Computed values

[DFT (PBEsol)] Ti6HfAl (P-6m2, hexagonal), +1% (0001) biaxial strain, out-of-plane dimension fixed: density of states within about 0.2 eV of the Fermi level = 0.923 states/eV per atom, energy relative to the unstrained cell = 2.924 meV/atom, mean in-plane stress, positive in tension = 2.565 GPa
[BEEF-vdW] Ba2AgAs (Fm-3m, cubic): mean electron effective mass = 0.14 m_e
[Tersoff (force field)] Ge3Si7 (Imm2, orthorhombic), +0.5% [010] uniaxial strain: lowest optical phonon at the zone centre (negative if imaginary) = 104.1 cm⁻¹
[HSE06 hybrid DFT] GaAl2PAs2 (I-4m2): calculated band gap = 2.07 eV
[HSE06 hybrid DFT] W3In (Pm-3n, cubic): calculated band gap = 0.00 eV
[DFT (PBEsol)] TaNbRu3Co3 (P4mm, tetragonal) (remark: without LO-TO splitting): highest zone-center phonon frequency = 242 cm-1
[HSE06+D3(BJ)] ZrSnTe4 (P2/m, monoclinic) (remark: doubtful): density of states within about 0.2 eV of the Fermi level = 0.268 states/eV per atom
[r2SCAN meta-GGA] Hg3Zn5S5Se3 (P3m1), -1.2% biaxial strain in the (0001) plane: strain normal to the (0001) plane = 0.840 %
[HSE06 hybrid DFT] ScTiRh4Ge4 (Cmmm): calculated band gap = 0.00 eV
[r2SCAN meta-GGA] KNaMg2Bi2 (P4mm, tetragonal): mean lattice thermal conductivity at 300 K = 1.363 W/(m K), lattice thermal conductivity across the c axis at 300 K = 1.817 W/(m K), lattice thermal conductivity along the c axis at 300 K = 0.456 W/(m K), mean lattice thermal conductivity at 300 K with a single isotope of each element = 1.390 W/(m K)
[r2SCAN meta-GGA] InGaAlN3 (P3m1, trigonal), +2% [0001] uniaxial strain: calculated band gap = 1.02 eV
[rev-vdW-DF2] InAl3AsBi3 (R3m, rhombohedral): formation energy = -0.03 eV/atom
[DFT-LDA] K2BiIO6 (Fm-3m): mean electron effective mass = 0.24 m_e
[HSE06 hybrid DFT] PtAu2Al (I-4m2, tetragonal): volume = 15.9 Å³/atom
[rSCAN] In6PAs4Sb (P3m1, trigonal): volume = 28.9 Å³/atom
[HSE06 hybrid DFT] Ti6PtIn (Pm-3, cubic): density of states within about 0.2 eV of the Fermi level = 0.595 states/eV per atom
[N12] Ga6BAs7 (R3m, rhombohedral), lattice fixed to that of Al6BAs7 (remark: doubtful: the gap is so narrow that the bands may be crossed or inverted): calculated smallest direct gap = 0.035 eV
[mBJ] AgTlGeF6 (P312, trigonal): mean electron effective mass = 0.75 m_e
[PET-OMAD-S (machine-learned potential)] Al2SiTe (I-42d, tetragonal): formation energy = -0.10 eV/atom
[MACE-MPA-0 (machine-learned potential)] BaBiAsO6 (P312, trigonal): formation energy = -1.70 eV/atom
[r2SCAN meta-GGA] TiTaMnNi (F-43m, cubic) (remark: without LO-TO splitting): highest zone-center phonon frequency = 265 cm-1
[DSH] GaAl2BP4 (Pm, monoclinic): calculated band gap = 1.75 eV
[HSE06 hybrid DFT] Nb2RuNi (P4/mmm) (remark: without LO-TO splitting): highest zone-center phonon frequency = 258 cm-1
[HSE06 hybrid DFT] AgTaO3 (C2/m), -0.8% biaxial strain in the (010) plane: calculated smallest direct gap = 3.323 eV